DFT results

Q: What does HSE06 give for H-decorated O vacancy near the interface of amorphous SiO2 on amorphous InGaZnO4 (interface model 2) (in the amorphous InGaZnO4, 0.5 Å away from interface 2) (remark: one site in one model; the glass itself may hold the carrier; the passivant doesn't stay bonded at the defect; includes a wider rearrangement of the stack; this method missed its lab check)?
A: The defect level (+3/+1) above EV of a-InGaZnO4 is 2.58 eV.

Task: estimate the HSE06 result for a V_O + NH complex near the a-Al2O3/a-InGaZnO4 interface (in the amorphous InGaZnO4, 6.4 Å away from interface 1) (remark: one site in one model; the glass itself may hold the carrier; the passivant doesn't stay bonded at the defect; includes a wider rearrangement of the stack; this method missed its lab check).
Answer: defect level (+4/0) above EV of a-InGaZnO4 1.98 eV